Simulation summary

- antifluorite Mg$_{2}$Ge: HSEsol calculated direct band gap 1.76 eV, density 3.16 g cm⁻³, signed distance to the hull of all other phases (positive above) -70 meV per atom; vs measured: smallest direct gap = 1.64 eV, density = 3.08 g/cm³ (antifluorite)
- Bi$_{8}$B$_{27}$O$_{36}$F$_{9}$ (space group P1): r²SCAN+rVV10 formation energy per atom -2.34 eV per atom
- Rh3Tl (space group Pm-3m): r2SCAN meta-GGA net magnetic moment μ 0.00 μ_B/atom
- CrB$_{2}$O$_{3}$F$_{2}$ (space group C2/m): r²SCAN+rVV10 density 3.48 g cm⁻³, signed distance to the hull of all other phases (positive above) 68 meV per atom, E$_{coh}$ 5.94 eV per atom